Tm2PdPtSb2 [P-4m2] was studied in HSE06, where its magnetic moment per atom equals 0.67 Bohr magnetons per atom. Within r²SCAN, Rb$_2$CoF$_6$ [Fm$\bar{3}$m, No. 225] (-3.6% uniaxial strain along [001]) is found to have a magnetic moment per atom of 0.56 Bohr magnetons per atom. Within r²SCAN, RbCuInF6 [No. 163] is found to have a magnetic moment per atom of 0.11 Bohr magnetons per atom. FePtCu [Imm2, No. 44] (spins parallel) was studied in PBEsol, where its magnetic moment per atom equals 1.07 Bohr magnetons per atom. Within rSCAN, Rb4MoS4 [P-43m] is found to have a magnetic moment per atom of 0.22 Bohr magnetons per atom. Within PBEsol, L12 ErPt$_3$ is found to have a magnetic moment per atom of 0.75 Bohr magnetons per atom. PuCo$_2$ [Fd$\bar{3}$m, No. 227] was studied in PBEsol (remark: doubtful), where its magnetic moment per atom equals 1.10 Bohr magnetons per atom. Within PBEsol, NpRh2Ge2 [I4/mmm] (+1% biaxial strain in the (110) plane) is found to have a magnetic moment per atom of 0.84 Bohr magnetons per atom. Ni10CuPd [P-6m2] was studied in PBEsol, where its magnetic moment per atom equals 0.58 Bohr magnetons per atom. Hf$_2$CrMoN$_2$ [Amm2, No. 38] was studied in PBEsol (remark: doubtful), where its magnetic moment per atom equals 0.14 Bohr magnetons per atom. Fe$_5$GaIn$_2$ [P4/mmm, No. 123] (at 10 GPa) was studied in r²SCAN, where its magnetic moment per atom equals 1.57 Bohr magnetons per atom. Within LDA, RuCo$_3$NiAg$_3$ [P1, No. 1] (P1 order with 43% unlike pairs) is found to have a magnetic moment per atom of 0.73 Bohr magnetons per atom. MnCo$_2$Pb [Fm$\bar{3}$m, No. 225] was studied in PBEsol, where its magnetic moment per atom equals 1.28 Bohr magnetons per atom. Within OFR2, Fe$_3$CoSi$_4$ [R3, No. 146] (+3.6% biaxial strain in the (0001) plane) is found to have a magnetic moment per atom of 0.38 Bohr magnetons per atom. Within HISS, PuB6 [P4/mmm] is found to have a magnetic moment per atom of 0.00 Bohr magnetons per atom. Ni7Mg [Fm-3m] (-1% biaxial strain in the (001) plane) was studied in PBEsol (remark: doubtful), where its magnetic moment per atom equals 0.37 Bohr magnetons per atom. Within HSE06, Gd$_3$Pt$_2$AuIn$_3$ [P$\bar{6}$2m, No. 189] is found to have a magnetic moment per atom of 2.40 Bohr magnetons per atom. Within PBEsol, PuGa2 [P6/mmm] (+2.25% biaxial strain in the (11-20) plane, other dimensions held) is found to have a magnetic moment per atom of 1.87 Bohr magnetons per atom. CrCo2CuN [P4/mmm] was studied in r²SCAN, where its magnetic moment per atom equals 1.09 Bohr magnetons per atom. Within HSE06, NaRuBiSbO$_6$ [R3, No. 146] is found to have a magnetic moment per atom of 0.10 Bohr magnetons per atom. PdCo2Pt5Ni2 [P2/m] (-1% uniaxial strain along [100]) was studied in PBEsol, where its magnetic moment per atom equals 0.70 Bohr magnetons per atom. Within LDA, MnPd4 [P-1] (-0.5% uniaxial strain along [010]) is found to have a magnetic moment per atom of 0.00 Bohr magnetons per atom. Within vdW-DF-C09, Co$_6$N [P$\bar{3}$1m, No. 162] (spins alternating (0001) planes) is found to have a magnetic moment per atom of 0.00 Bohr magnetons per atom. Within rev-vdW-DF2, BaMnAs [P4/nmm, No. 129] is found to have a magnetic moment per atom of 0.61 Bohr magnetons per atom.